DFT results

* aqueous conversion of [BiCl3(H2O)3] (octahedral, singlet) to [BiCl3(H2O)] (seesaw, singlet), water in the balanced reaction taken as liquid: PBE0-D3(BJ)/SMD//B3LYP-D4 with no outer waters (remark: not checked against measurements) standard Gibbs energy change at 25 °C -10.4 kJ/mol
* aqueous conversion of [Cu(HO2)2(H2O)3] (square pyramidal, doublet, ligand bound by 2 O, protonated at O ×2) to [Cu(HO2)2(H2O)4] (octahedral, doublet, ligand bound by 2 O, protonated at O ×2), balanced by liquid water; ligand, in any protonation state: peroxide: PBE0-D3(BJ)/SMD//B3LYP-D4 with no outer waters (remark: not checked against measurements) standard Gibbs energy change at 25 °C 14.0 kJ/mol
* aqueous conversion of [Ti(C6H6NO6)(OH)(H2O)] (distorted octahedral, singlet, ligand bound by 1 amine N and 3 carboxyl O) to [Ti(C6H7NO6)(OH)2] (octahedral, singlet, ligand bound by 1 amine N and 3 carboxyl O, protonated at carboxyl O), balanced by liquid water; ligand, in any protonation state: nitrilotriacetate: r²SCAN-D4/SMD//B3LYP-D4 with no outer waters (remark: not checked against measurements) standard Gibbs energy change at 25 °C 9.7 kJ/mol
* aqueous conversion of [Zn(C5H8NO2)(H2O)4]⁺ (octahedral, singlet, ligand bound by 1 amine N and 1 carboxyl O) to [Zn(C5H8NO2)(H2O)2]⁺ (tetrahedral, singlet, ligand bound by 1 amine N and 1 carboxyl O), balanced by liquid water; ligand, in any protonation state: L-prolinate: LC-ωPBE-D3(BJ)/SMD//B3LYP-D4 with no outer waters (remark: not checked against measurements) standard Gibbs energy change at 25 °C 6.3 kJ/mol